Simulation summary

## Sc5Si2Te2 (Cmce)
GGA-PBEsol results
Debye temperature from elastic constants: 392.7 K